Computed values

1. tetragonal yttrium orthoniobate (I41/amd): N12-SX (remark: doubtful: it includes the strain energy of another functional's geometry) relative energy vs. the I41/a polymorph 96.00 meV/atom